DFT results

| compound | case | theory | remark | result |
|---|---|---|---|---|
| atomic carbon incorporated interstitially just below the Al-terminated (001) facet of θ-CuAl2 | energetically most favourable site 2.15–5 Å into the slab, at 1.4 C atoms per square nanometre | rev-vdW-DF2 | - | frequency ν of the softest of the three localized C modes with the host held fixed 355 cm-1; middle of three vibrational eigenfrequencies with only the C atom free to move 463 cm-1; C local vibrational mode (LVM) frequency, highest of three, host frozen 642 cm-1 |
| an extra C atom in amorphous W64B20N16 | in one cell, at the most stable site, with nearby atoms W 2.06, W 2.08, W 2.12, W 2.25, W 2.26 Å away | r²SCAN | a most stable site has a host atom moved to another place, and a lower one may have been missed; a learned potential made the glass | frequency of the lowest of three localized C vibrations with the host held fixed 496 cm-1; rigid-host ν_vib(C) for the middle of the three modes 516 cm-1; ν_max of the three C modes (host fixed) 723 cm-1 |
| one additional C atom incorporated in an amorphous Ta4N5 matrix | one cell, lowest-energy site, 5 × Ta at 2.11, 2.18, 2.22, 2.24, 2.26 Å | r²SCAN | a most stable site has a host atom moved to another place, and a lower one may have been missed; a learned potential made the glass | frequency of the lowest of three localized C vibrations with the host held fixed 457 cm-1; rigid-host ν_vib(C) for the middle of the three modes 593 cm-1; ν_max of the three C modes (host fixed) 694 cm-1 |
| transition state for diffusion of C into the Ni-terminated δ-Ni2Si(100) surface | b < a < c convention, 1.9 C/nm², between the global surface minimum and the most stable site in the first 2.15 Å | rev-vdW-DF2 | the highest saddle may be that of a move along the surface | lower transverse-mode frequency of carbon in the rigid-lattice approximation 502 cm-1; frozen-host vibration frequency of the carbon atom for the harder of its two modes transverse to the path 527 cm-1 |